DFT results

1. sodium bismuth mercury selenide NaBiHg<sub>4</sub>Se<sub>3</sub> (space group P-43m): r2SCAN+rVV10 D<sub>calc</sub> 7.84 g/cm3, formation energy ΔE<sub>cp</sub> relative to the most competing phases 260 meV per atom, E<sub>coh</sub> per atom 1.82 eV/atom, N(E<sub>F</sub>) 0.02 per eV per atom
2. K<sub>2</sub>HgSn intermetallic (space group Cmcm): r2SCAN D<sub>calc</sub> 4.39 g/cm3, formation energy ΔE<sub>cp</sub> relative to the most competing phases -11 meV per atom, E<sub>coh</sub> per atom 1.69 eV/atom
3. iron technetium oxide Fe<sub>3</sub>TcO<sub>6</sub> (space group R32): r2SCAN+U D<sub>calc</sub> 5.71 g/cm3
4. magnesium tungsten molybdenum selenide MgWMo<sub>2</sub>Se<sub>6</sub> (space group Cmcm): r2SCAN+rVV10 D<sub>calc</sub> 6.99 g/cm3, formation energy ΔE<sub>cp</sub> relative to the most competing phases 288 meV per atom, E<sub>coh</sub> per atom 4.39 eV/atom
5. NbIn5Al (space group P4/mbm): r2SCAN D<sub>calc</sub> 6.75 g/cm3, formation energy ΔE<sub>cp</sub> relative to the most competing phases 201 meV per atom, E<sub>coh</sub> per atom 3.08 eV/atom, N(E<sub>F</sub>) 0.47 per eV per atom
6. barium titanium selenide BaTi<sub>2</sub>Se<sub>5</sub> (space group P-1): r2SCAN D<sub>calc</sub> 4.59 g/cm3, formation energy ΔE<sub>cp</sub> relative to the most competing phases 87 meV per atom, E<sub>coh</sub> per atom 4.51 eV/atom
7. MgGeBi2 (space group P-3m1): r2SCAN+rVV10 D<sub>calc</sub> 7.42 g/cm3, formation energy ΔE<sub>cp</sub> relative to the most competing phases 56 meV per atom, E<sub>coh</sub> per atom 2.82 eV/atom, N(E<sub>F</sub>) 0.15 per eV per atom
8. SrLa2GeO6 (space group P21/c), no spin: r2SCAN+U D<sub>calc</sub> 6.40 g/cm3
9. SrCO<sub>3</sub> (space group P6<sub>3</sub>/m): r2SCAN D<sub>calc</sub> 2.93 g/cm3, formation energy ΔE<sub>cp</sub> relative to the most competing phases 114 meV per atom, E<sub>coh</sub> per atom 5.94 eV/atom; vs observed: SrCO3 (strontianite, Pnma): density = 3.785 g/cm³ (X-ray density from cell)
10. Ni<sub>2</sub>SiTe<sub>4</sub> (space group P-3m1): r2SCAN+rVV10 D<sub>calc</sub> 7.10 g/cm3, formation energy ΔE<sub>cp</sub> relative to the most competing phases 28 meV per atom, E<sub>coh</sub> per atom 3.74 eV/atom, N(E<sub>F</sub>) 0.44 per eV per atom
11. Mn<sub>2</sub>CN (space group P-4m2): r2SCAN D<sub>calc</sub> 5.16 g/cm3, formation energy ΔE<sub>cp</sub> relative to the most competing phases 358 meV per atom, E<sub>coh</sub> per atom 4.74 eV/atom, N(E<sub>F</sub>) 0.60 per eV per atom
12. Cs2GeSi (space group P-42c): r2SCAN D<sub>calc</sub> 3.80 g/cm3, formation energy ΔE<sub>cp</sub> relative to the most competing phases 0 meV per atom, E<sub>coh</sub> per atom 2.72 eV/atom
13. Rb<sub>10</sub>MoAs<sub>14</sub>O<sub>2</sub>S<sub>2</sub>I<sub>2</sub> (space group P1): r2SCAN+rVV10 D<sub>calc</sub> 3.55 g/cm3, E<sub>coh</sub> per atom 3.19 eV/atom
14. Cr2OsO6 (space group P42/mnm): r2SCAN+U D<sub>calc</sub> 7.08 g/cm3
15. palladium hafnium oxide PdHf<sub>2</sub>O<sub>5</sub> (space group P-1): r2SCAN D<sub>calc</sub> 9.55 g/cm3, formation energy ΔE<sub>cp</sub> relative to the most competing phases 81 meV per atom, E<sub>coh</sub> per atom 6.80 eV/atom
16. calcium zirconium selenide CaZrSe<sub>3</sub> (space group R-3): r2SCAN D<sub>calc</sub> 4.47 g/cm3, formation energy ΔE<sub>cp</sub> relative to the most competing phases 70 meV per atom, E<sub>coh</sub> per atom 4.88 eV/atom
17. FePd<sub>7</sub>Be<sub>8</sub> intermetallic (space group I4<sub>1</sub>32): r2SCAN D<sub>calc</sub> 8.28 g/cm3, formation energy ΔE<sub>cp</sub> relative to the most competing phases 37 meV per atom, E<sub>coh</sub> per atom 4.47 eV/atom, N(E<sub>F</sub>) 0.27 per eV per atom
18. zirconium fluoride ZrF<sub>4</sub> (space group I4<sub>1</sub>/amd): r2SCAN+rVV10 D<sub>calc</sub> 4.67 g/cm3, E<sub>coh</sub> per atom 5.94 eV/atom; vs observed: ZrF4 (C2/c): cohesive energy = 5.85 eV per atom (heats of formation); ZrF4 (monoclinic, C2/c): density = 4.6 g/cm³ (single crystal)
19. Sc2GaVN2 (space group P63/mmc): r2SCAN D<sub>calc</sub> 4.96 g/cm3, formation energy ΔE<sub>cp</sub> relative to the most competing phases 197 meV per atom, E<sub>coh</sub> per atom 5.55 eV/atom, N(E<sub>F</sub>) 0.43 per eV per atom
20. GeV2S7 (space group P-1): r2SCAN+rVV10 D<sub>calc</sub> 3.10 g/cm3, formation energy ΔE<sub>cp</sub> relative to the most competing phases 31 meV per atom, E<sub>coh</sub> per atom 4.28 eV/atom
21. nickel hafnium oxide NiHf<sub>2</sub>O<sub>6</sub> (space group P2/c): r2SCAN+U D<sub>calc</sub> 9.10 g/cm3, formation energy ΔE<sub>cp</sub> relative to the most competing phases 158 meV per atom
22. ZrNb2Fe5 (space group R3m): r2SCAN D<sub>calc</sub> 7.97 g/cm3, formation energy ΔE<sub>cp</sub> relative to the most competing phases 48 meV per atom, E<sub>coh</sub> per atom 5.28 eV/atom, N(E<sub>F</sub>) 0.83 per eV per atom
23. yttrium indium oxide YIn<sub>3</sub>O<sub>3</sub> (space group P2<sub>1</sub>/m), spin-paired calculation: r2SCAN D<sub>calc</sub> 6.36 g/cm3, E<sub>coh</sub> per atom 4.85 eV/atom, N(E<sub>F</sub>) 0.105 per eV per atom
24. calcium iron vanadium oxide Ca<sub>4</sub>Fe<sub>5</sub>VO<sub>14</sub> (space group Pma2): r2SCAN D<sub>calc</sub> 3.57 g/cm3, formation energy ΔE<sub>cp</sub> relative to the most competing phases 76 meV per atom, E<sub>coh</sub> per atom 5.52 eV/atom